Calculated properties

Calculations on Na3LiRuO5 (#2) with r2SCAN yield a formation energy per atom of -1.59 eV/atom.
With r2SCAN, we obtain for Sr3Mg2Au3In (Amm2) a formation energy per atom of -0.66 eV/atom.